Computed values

According to r²SCAN, the (103) Ni2 Ta1 surface (space group I4/mmm, no. 139) (NSP calculation) has a γ_surf of 2.91 J/m^2.
At the r2SCAN+rVV10 level, the (130) Bi2 Cs2 Pb1 surface (space group Ibam, no. 72) shows a γ_surf of 0.21 J/m^2.
At the r2SCAN+rVV10 level, the (010) Ga1 O1 Y3 surface (space group Pnma, no. 62) shows a γ_surf of 1.22 J/m^2.
According to r²SCAN, the (01-12) Al15 Ba2 Mg2 surface (space group R-3m, no. 166) has a γ_surf of 0.74 J/m^2.
According to r²SCAN, the (001) In1 Li1 O2 surface (space group I4_1/amd, no. 141) has a γ_surf of 0.95 J/m^2.
According to r²SCAN, the (11-21) Ga3 La1 Pd2 surface (space group P6/mmm, no. 191) has a γ_surf of 1.21 J/m^2.
According to RPBE, the (12-1) B1 Pd5 surface (space group P2_1/c, no. 14) has a γ_surf of 1.22 J/m^2.
At the r²SCAN level, the (0001) Co7 Dy3 Mn2 surface (space group R-3m, no. 166) shows a γ_surf of 1.72 J/m^2.
According to r²SCAN, the (010) Cu3 Ga5 Y2 surface (space group Ibam, no. 72) has a γ_surf of 1.37 J/m^2.
According to r2SCAN+rVV10, the (101) Ba1 Cd1 Sb2 surface (space group Pnma, no. 62) has a γ_surf of 0.66 J/m^2.
At the r2SCAN+U+rVV10 level, the (01-12) O3 Ti1 V1 surface (space group R3c, no. 161) (remark: may be polar) shows a γ_surf of 1.68 J/m^2.
At the r²SCAN level, the (010) Cu1 S3 Sc1 Sn1 surface (space group Cmc2_1, no. 36) shows a γ_surf of 0.20 J/m^2.